DFT results

formula & method & remark & thermochemical onset at 0 K [eV] \\
\hline
the gas-phase ion-pair formation e⁻ + SnH3(OMe) → SnH2(OMe)⁺ + H⁻ + e⁻ & CCSD(T)//ωB97X-D3(BJ) & not checked against measurements & 9.73 \\
gas-phase ion-pair dissociation e⁻ + GeF(OH)$_{2}$ → Ge(OH)$_{2}$⁺ + F⁻ + e⁻ & CCSD(T)//ωB97X-D3(BJ) & not checked against measurements & 9.54 \\
dissociative electron ionisation of an isolated S(NH$_{2}$)$_{2}$ molecule into H$_{2}$NS⁺, neutral NH$_{2}$ and 2 outgoing electrons & B2GP-PLYP-D3(BJ)//ωB97X-D3(BJ) & not checked against measurements & 11.15 \\
gas-phase dissociative ionization e⁻ + ReO(OMe) → Re(OMe)⁺ + O + 2 e⁻ & PBE0-D3(BJ)//ωB97X-D3(BJ) & not checked against measurements & 14.05 \\